{"compound": "Ca4GeS5", "space_group": "I4, tetragonal", "method": "r2SCAN", "lowest q = 0 optical phonon frequency ν_opt (minus sign if imaginary) [cm-1]": 48.08}
{"compound": "Sr2GeO4", "space_group": "P21/m", "system": "at 4 GPa", "method": "r2SCAN", "lattice parameter a [Å]": 5.608, "b [Å]": 5.673, "unit-cell parameter c [Å]": 6.927, "volumetric mass density [g/cc]": 5.000, "⟨dNN⟩ [Å]": 1.949, "shortest O–neighbor distance in the first coordination shell [Å]": 1.745}
{"compound": "BaLiIn3", "space_group": "I-4m2", "method": "LDA", "mean density of states in a window of roughly ±0.2 eV centred on EF [states/eV per atom]": 0.426}
{"compound": "TiPtS3Se", "space_group": "P3m1, trigonal", "system": "biaxially strained by -0.8% in the (0001) plane", "method": "r2SCAN+D3(BJ)", "atomic volume [Å³ per atom]": 19.7}
{"compound": "BaIrNiCu", "space_group": "R3m, rhombohedral", "method": "r2SCAN", "atomic volume [Å³ per atom]": 21.0}
{"compound": "cristobalite-like GeSe2", "space_group": "I-42d, tetragonal", "measured": "GeSe2 (amorphous): optical gap 2.2 eV (optical absorption)", "method": "HSE06@PBE", "theoretical band gap [eV]": 2.20}
{"compound": "K6Cu2IBr3", "space_group": "C2", "system": "on the lattice of K6Au2IBr3", "method": "HSE06", "remark": "without LO-TO splitting", "top zone-centre optical mode [cm-1]": 129}
{"compound": "CaMg5P4", "space_group": "P-3m1, trigonal", "method": "PBEsol", "lowest q = 0 optical phonon frequency ν_opt (minus sign if imaginary) [cm-1]": 90.83, "mean high-frequency relative permittivity": 8.716, "average κL at 300 K [W/(m K)]": 3.358, "lattice thermal conductivity perpendicular to the c axis at 300 K [W/(m K)]": 3.323, "c-axis component of the lattice thermal conductivity tensor at 300 K [W/(m K)]": 3.429, "lattice thermal conductivity (κxx + κyy + κzz)/3 at 300 K with one isotope per element [W/(m K)]": 3.399}